Calculated properties

With DFT (PBE), we obtain for ZrSc₅GaTe₂ (No. 38) (remark: doubtful: it includes the strain energy of another functional's geometry) an energy of mixing from Sc6GaTe2 and Zr6GaTe2 in the P-62m structure of -16.83 meV/atom.